DFT results

PtAg3 (Pm-3m) was studied in HSEsol (remark: without LO-TO splitting), where its ω_max(Γ) equals 185 1/cm.